{"compound": "(110) cubic intermetallic MnCoPtGa surface", "space_group": "F-43m", "system": "6.3 Å film", "method": "r²SCAN", "net magnetic moment [μB/atom]": 1.37}
{"compound": "tetragonal intermetallic HfTiCoIn", "space_group": "P4mm", "method": "GGA-PBEsol", "volume [Å³/atom]": 16.8}
{"compound": "tetragonal intermetallic Pd4Ni", "space_group": "I4/mmm", "method": "GGA-PBEsol", "elastic Debye temperature [K]": 342.1}
{"compound": "rhombohedral intermetallic Ru2CoNi2Al3", "space_group": "R3m", "system": "neutral missing Co atom (VCo), 32-atom cell, from the pure elements", "method": "MACE-MPA-0 (machine-learned potential)", "formation energy [eV]": 1.05}